When one Ru atom on free-standing monolayer GaS with one S vacancy in the upper face is calculated with HSE06+rVV10 on r2SCAN+rVV10 geometries (remark: the same calculation in r2SCAN+rVV10 missed its lab check), the adsorption energy at the most stable site, relative to the isolated atom (positive = bound) is 6.69 eV and the ΔE_min (ref. adatom on pristine sheet) is -5.41 eV.
We ran PBEsol on rescaled r2SCAN geometries on the substitutional Ti-P pair (both on Al sites) in cubic Al (#225) (supercell with 108 lattice sites) (remark: the same calculation in r2SCAN missed its lab check on indium's pairs in Cu and Ag; takes r2SCAN's k-mesh correction, which is too large for this functional) and found that its Eb of the most stable configuration found (Eb > 0 for attraction) is 0.163 eV.
We ran r2SCAN+rVV10 on Na single atom on pristine 1H-phase MoSe2 monolayer, free-standing (remark: this method missed its lab check) and found that its adsorption energy at the most stable site, relative to the isolated atom (positive = bound) is 1.19 eV, its ETS − E_free atom for penetration through the sheet is 4.55 eV, its formation energy at the most stable site, referenced to bulk Na is -0.05 eV and its relative energy of the pass-through transition state (zero: Na atom in its bulk) is 5.68 eV.
We ran HSE06+rVV10 on r2SCAN+rVV10 geometries on one Ti atom on free-standing monolayer 1H-MoS2 with a 21.8° tilt boundary of pentagons and heptagons, with Mo-Mo bonds (remark: the same calculation in r2SCAN+rVV10 missed its lab check) and found that its adsorption energy at the most stable site, relative to the isolated atom (positive = bound) is 5.93 eV, its ETS − E_free atom for penetration through the sheet is -4.82 eV, its ΔE_min (ref. adatom on pristine sheet) is -3.71 eV and its energy relative to an adatom on the pristine sheet at the transition state for passing through is -2.60 eV.